Calculated properties

compound	symmetry	method	result	measured
Cd₂MnTe₃	Imm2, No. 44	HSE06	calculated Eg^dir 2.08 eV	-
fluorite CaF₂	-	r2SCAN0	calculated Eg^dir 10.94 eV; mass density 3.26 g/cm3; energy above the convex hull of competing phases -1488 meV/atom	smallest direct gap = 11.7 eV (fluorite, single crystal, Γ15-Γ1 interband transition, above exciton peak, reflection spectra), density = 3.18 g/cm³ (cubic, 293 K)
Na₄UO₅	I4/m, No. 87	HSE06	calculated Eg^dir 4.15 eV; calculated energy gap including spin-orbit interaction 3.73 eV	-
NaGe₃P₃	Pmc2₁, No. 26	HSE06	calculated Eg^dir 2.07 eV	-